Calculated properties

- conversion of surface-bound cyclo[CCH(O)CHCHCHCH] to cyclo[CCH(O)CCHCHCH] by O adatoms, with OH* as co-product, on Mo(111): rev-vdW-DF2 (remark: this method missed its lab check) energy barrier measured from the isolated adsorbed reactants 1.57 eV
- amorphous Al2O3 network, reaction Al-O + H2 → Al-H + H-O of one molecule with one Al-O bond, one bond selected for low ETS, r = 1.72 Å, CN(attacked Al) = 4 O, CN(leaving O) = 3 Al, θ(Al–O–Al) = 127° and 148° relative to the bond: transition-state theory on r2SCAN+rVV10 (remark: not checked against measurements; a learned potential made the glass; other bonds change too; may be several orders of magnitude too high; the search is unsure in glasses with a metal; the attacked bond doesn't fully break; includes a lasting rearrangement of the glass; a higher saddle may lie on the way; no tunnelling or back reaction) log10 per-bond rate (s⁻¹, equilibrated with 1 bar of gas, 25 °C) -11.4
- separation of gas-phase Ag(PF3) into neutral Ag and PF3 fragments: CCSD(T)//ωB97X-D3(BJ) (remark: not checked against measurements) 0 K bond dissociation energy 0.05 eV
- As dangling bond (backed by one Al, one Ga and one In) near the interface of Al2O3 on As-terminated In0.5Ga0.5As(001), 1.0 Å into the In0.5Ga0.5As from interface 2, the lower As-terminated (001) face of In0.5Ga0.5As against Al2O3, total charge 0, reaction: As-H → bare As + H in a nearby bond: HSE (remark: one path at one site in one model; the bonds that change differ from those named; an end point may not be fully relaxed; more than one step, with one saddle converged; not checked against measurements) forward activation energy 1.29 eV